Calculated properties

At the r2SCAN level, SnGeSc4Te8 (C222) shows an alloy formation enthalpy from the I-4m2 parent compounds GeSc2Te4 and SnSc2Te4 of -1.866 meV/atom.